Simulation summary

Crystal; Functional; Remark; Energy of the proposed path's top above the adsorbed reactant [eV]
SiHBr* → SiH* + Br* on Mo(321); optB88-vdW//rev-vdW-DF2; "the same calculation in rev-vdW-DF2 missed its lab check; no saddle, as the path falls straight to the products"; 0.06